{"formula": "AlCl2* + CuI* → AlCl2I* + Cu* step on the (001) facet of the η2 phase of CuAl with Al/Cu termination, Miller indices referred to axes b < c < a", "xc": "rev-vdW-DF2", "remark": "the saddle is only one stage's, and another may be higher; DFT didn't follow the whole path", "d(Cu–I) at the transition state for the bond being cleaved [angstrom]": 3.75, "Al-I bond length in the transition state (forming bond) [angstrom]": 2.69, "magnitude of the imaginary frequency at the transition state in the rigid-slab approximation [1/cm]": 28, "net QTAIM charge on the adsorbate in the transition state [e]": -1.57, "ZPE correction to the forward barrier [eV]": 0.00}